DFT results

[HISS+SOC] La₄O₂Sn₃Sr₂(101) slab [I4/mmm], film 4.8 angstroms in thickness (remark: doubtful: the gap is so narrow that the bands may be crossed or inverted): computed E_g = 0.13 eV
[r²SCAN+SOC] TaCuGa2 [P4/mmm]: density of electronic states g(E) within roughly 0.4 eV on either side of the Fermi level = 0.207 states/eV per atom
[rMS-RPBEl] AsNaNiO₄ [P1̄]: computed widest DOS gap near the Fermi level E_F = 2.294 eV, computed gap between the highest occupied and lowest unoccupied levels = 2.294 eV
[r2SCAN] As₃GaIn₃Sb [P1], Al dopant on a Ga site (Al_Ga), substituted fraction x = 1/4: a-axis length = 4.312 Å, b-axis length = 7.489 Å, lattice parameter c = 7.517 Å, average of the 4 shortest interatomic distances from the doping site = 2.564 Å, volumetric strain based on volume per atom = -0.026 %
[HSE06] AsNbPTa [Pc], neutral P monovacancy (V_P) (next to 4 Nb and 2 Ta), vs. pure elements, 32 atoms/cell (remark: doubtful: it includes the strain energy of another functional's geometry): formation energy E_f = 5.04 eV
[r2SCAN] Ge₁₁Si [R3]: computed gap between the highest occupied and lowest unoccupied levels = 0.186 eV
[PBEsol] AgCu₅RhTa [P4/mmm] (remark: doubtful: the cells may differ in a second way, such as a distortion that only some of them made, so their differences needn't come from the stated change): density of electronic states g(E) within roughly 0.4 eV on either side of the Fermi level = 0.687 states/eV per atom
[r²SCAN+D4] Cd5S4Se [R-3m], (11-20) surface, 5.8 Å film: density of electronic states g(E) within roughly 0.2 eV on either side of the Fermi level = 0.237 states/eV per atom
[BEEF-vdW] RhCo2Ni3Al6 [P4/mmm], neutral Co vacancy, 48-atom cell: density of electronic states g(E) within roughly 0.4 eV on either side of the Fermi level = 0.460 states/eV per atom, near-E_F spin polarization = 3.87 %, total magnetization of the cell = 3.393 μB, largest on-site spin moment = 0.543 μB
[r2SCAN] C₂GePbY₆ [Fm3̄m]: density of electronic states g(E) within roughly 0.4 eV on either side of the Fermi level = 0.427 states/eV per atom, polycrystalline shear modulus in the Voigt-Reuss-Hill approximation = 65.70 GPa, isotropic Young's modulus in the Voigt–Reuss–Hill (VRH) scheme = 156.9 GPa, excess enthalpy over a mechanical mixture of Pm3̄m Y₃GeC and Pm3̄m Y₃PbC = 5.897 meV atom⁻¹, ν_H = 0.194, aggregate compressional wave velocity V_P = 5.346 km s⁻¹
[LDA] Pd₂Se₃(0001) slab [R3̄c], film 8.2 angstroms in thickness (remark: doubtful: it includes the strain energy of another functional's geometry): E_surf = 0.45 J/m²
[MS1] Br₆CsIn₂La [R3]: computed widest DOS gap near the Fermi level E_F = 2.883 eV, computed gap between the highest occupied and lowest unoccupied levels = 2.883 eV
[HSE06] Ca2LaGa6 [P6/mmm], (10-10) surface, 6.4 Å film: computed E_g = 0.00 eV
[r²SCAN+D3(BJ)] gold monoiodide [Cmme], Te dopant on an I site (Te_I), substituted fraction x = 1/16: ΔE_sub = 1.07 eV
[HSE06] Cs2K2CdP2 [R-3m], (11-20) surface, 14.4 Å film: E_surf = 0.24 J/m²
[PBEsol] AuAg3In2 [P3m1]: density of electronic states g(E) within roughly 0.4 eV on either side of the Fermi level = 0.314 states/eV per atom
[HISS] tetragonal strontium titanium oxide [I4/mcm], Y dopant on a Sr site (Y_Sr), substituted fraction x = 1/8 (remark: doubtful): total magnetization of the cell = 0.500 μB, largest on-site spin moment = 0.054 μB
[r²SCAN+D3(BJ)] BiMg₂O₆V [Cmcm], Se dopant on an O site (Se_O) (4-fold site), substituted fraction x = 1/24: ΔE_sub = 4.25 eV
[r2SCAN] LiNaTe [P6̄2m]: a-axis length = 7.484 Å, lattice parameter c = 4.563 Å
[SOGGA] LiNaNb₂Se₄(101̄0) slab [P3̄m1], film 9.1 angstroms in thickness (remark: doubtful: it includes the strain energy of another functional's geometry): E_surf = 1.24 J/m²
[HSE06] LaPt3Sb [I4mm], (100) surface, 8.3 Å film (remark: doubtful: it includes the strain energy of another functional's geometry): E_surf = 1.03 J/m²
[AM05] Bi₂Hf₃NiZr₃ [P31m], neutral Hf monovacancy (V_Hf), 27-site supercell: density of electronic states g(E) within roughly 0.4 eV on either side of the Fermi level = 0.844 states/eV per atom
[r2SCAN] Co₈Ga(001) slab [I4/mmm], film 3.5 angstroms in thickness: density of electronic states g(E) within roughly 0.2 eV on either side of the Fermi level = 0.606 states/eV per atom, near-E_F spin polarization = -48.63 %, largest on-site spin moment = 1.974 μB
[HISS] Ta₂W(0001) slab [P3̄m1], film 8.5 angstroms in thickness: WF = 3.82 eV
[PBEsol] HgMg₂S₄Zn [I4̄2m]: single-crystal elastic constant C13 = 54.34 GPa, single-crystal elastic constant C33 = 75.62 GPa, single-crystal elastic constant C44 = 28.81 GPa, ν_H = 0.353, aggregate compressional wave velocity V_P = 4.672 km s⁻¹, transverse acoustic velocity v_T in polycrystalline form = 2.228 km s⁻¹
[MS1] Ba₅Pd₂Sn [Fmmm], neutral H in an interstitial position (Hᵢ), 32-site supercell (remark: doubtful: the moment doesn't fit the electron count, so bands are partly filled on this k-mesh): total magnetization of the cell = 2.228 μB, largest on-site spin moment = 0.029 μB
[HSE06] C₆Hf₅Ta, slab model of the (010) surface, roughly 15 Å in thickness, a {110} face of the cubic parent, outermost carbon substituted with boron: WF = 4.20 eV
[MACE-MPA-0 (machine-learned potential)] CoFeTa₄ [I422], neutral H in an interstitial position (Hᵢ), vs. pure elements, 24 atoms/cell: formation energy E_f = -0.27 eV
[vdW-DF-C09] CaClCs₂I₃(010) slab [Immm], film 6.0 angstroms in thickness: ionization potential = 5.51 eV
[PET-OMAD-S (machine-learned potential)] Sb₂VZr₆ [P31m], Pb dopant on a Sb site (Pb_Sb), substituted fraction x = 1/6: ΔE_sub = 1.33 eV
[r²SCAN+rVV10] Ti2Ru3RhAl2 [Pmm2], neutral Rh vacancy, 32-atom cell, from the pure elements: formation energy E_f = 3.06 eV
[r2SCAN] Cr₃Fe₂Ir₄ [Immm] (remark: not the ground state; doubtful): density of electronic states g(E) within roughly 0.4 eV on either side of the Fermi level = 0.710 states/eV per atom, near-E_F spin polarization = 24.44 %, polycrystalline shear modulus in the Voigt-Reuss-Hill approximation = 130.9 GPa, isotropic Young's modulus in the Voigt–Reuss–Hill (VRH) scheme = 328.6 GPa, largest on-site spin moment = 3.045 μB, ν_H = 0.255